Computed values

Within r²SCAN, GaAl2P3 (space group Pm, no. 6) is found to have a calculated largest energy gap near the Fermi level of 1.898 eV and a calculated HOMO-LUMO gap of 1.898 eV.
InGeBr3 (space group P-1, no. 2) was studied in HSE06, where its calculated largest energy gap near the Fermi level equals 2.074 eV and its calculated HOMO-LUMO gap equals 2.074 eV.
MgCu2GeTe4 (space group I-42m, no. 121) was studied in r²SCAN, where its a-axis lattice constant equals 6.171 Å and its unit cell dimension c equals 11.95 Å.
Within HSE12s, the (100) surface of CsMgBi (space group P4/nmm) (12.5 Å film) is found to have an electron affinity (EA) of 2.52 eV.
CaZnP (space group C2/m, no. 12) was studied in PET-OMat-S (machine-learned potential) (remark: without LO-TO splitting), where its highest Γ-point phonon frequency equals 263 1/cm.
An As substitutional on Se (AsSe) (site 2 of 3) in Cs2P2MnSe6 (space group P2_1/c, no. 14) (dopant: As, 4.17%) was studied in r2SCAN+rVV10, where its total spin moment per cell equals 19 Bohr magnetons and its maximum local spin moment equals 4.545 Bohr magnetons.
ErAu4 (space group I4/m) was studied in PBEsol, where its average volume per atom equals 18.5 Å^3/atom.
Within HSE06, the (100) surface of LaIrRhSb2 (space group P4/nmm) (6.8 Å film) is found to have a calculated bandgap of 0.00 eV.
Within PBEsol, a neutral native K interstitial (K_i) in K8Na3Tl13 (space group R-3m, no. 166) (24 atoms per supercell) (remark: doubtful: the average over energy may be far from the value at the Fermi level itself, and can even change the other way) is found to have a density of electronic states g(E) within roughly 0.4 eV on either side of the Fermi level of 0.372 states/eV per atom.
Within PET-OMat-S (machine-learned potential), a Ca substitutional on Mg (CaMg) in MgRh2 (space group Fd-3m, no. 227) (1 out of 8) is found to have a substitutional energy of -0.41 eV.
Within HSE06, a neutral Au-on-Y antisite (next to 4 Al and 3 Au) in Y4Au3Al (space group Pmm2) (32-atom cell, from the pure elements) (remark: doubtful: it includes the strain energy of another functional's geometry) is found to have a formation energy E_f of 0.74 eV.
A Ta substitutional on Ti (TaTi) in TiMo4 (space group R-3m, no. 166) (1 out of 7) was studied in rMS-RPBEl (remark: doubtful: it includes the strain energy of another functional's geometry), where its substitutional energy equals 0.12 eV.
Within HSE06, the (10-10) surface of Ti3Ir2In3 (space group P-62m) (12.6 Å film) is found to have a work function Φ of 4.21 eV.
A neutral As-on-P antisite in Ga3PAs2 (space group C2221) (24-atom cell, from the pure elements) was studied in HSE06 (remark: doubtful: it includes the strain energy of another functional's geometry), where its formation energy E_f equals 0.14 eV.
A F substitutional on O (FO) (site 14 of 15) in Ti8O15 (space group P-1, no. 2) (1 out of 30) was studied in LDA (remark: doubtful: it includes the strain energy of another functional's geometry), where its substitutional energy equals 0.22 eV.
Na4BaAs2(10-11) (space group R-3m, no. 166) (film thickness 12.8 Å) was studied in HSEsol, where its calculated bandgap equals 0.46 eV.